Calculated properties

Within PBE+U, Sr4MgV3O12 in #1 is found to have a unit-cell parameter a of 6.812 Å, a b lattice parameter of 6.815 Å and a cell parameter along the c axis of 6.815 Å.
Within r2SCAN, an isolated sheet of Hf2TiSe6 (+1% uniaxial strain along a shortest lattice vector) is found to have a unit-cell parameter a of 3.745 Å, a b lattice parameter of 19.20 Å, a nearest-neighbor distance averaged over all atoms of 2.614 Å, a vertical distance between the top and bottom atoms of 3.135 Å, a shortest Hf–neighbor distance in the first coordination shell of 2.639 Å and a longest Hf–neighbour distance in the first coordination sphere of 2.681 Å.
CoCu2 in #225 was studied in PBEsol, where its unit-cell parameter a equals 5.432 Å, its density ρ equals 7.707 g cm⁻³ and its nearest-neighbor distance averaged over all atoms equals 2.352 Å.
InGa3TeSe3 in P3m1 (-0.8% biaxial strain in the (0001) plane) was studied in PBE+D3(BJ), where its unit-cell parameter a equals 3.886 Å, its cell parameter along the c axis equals 16.39 Å, its density ρ equals 5.332 g cm⁻³, its nearest-neighbor distance averaged over all atoms equals 2.550 Å, its shortest Se–neighbor distance in the first coordination shell equals 2.508 Å and its longest Se–neighbour distance in the first coordination sphere equals 2.630 Å.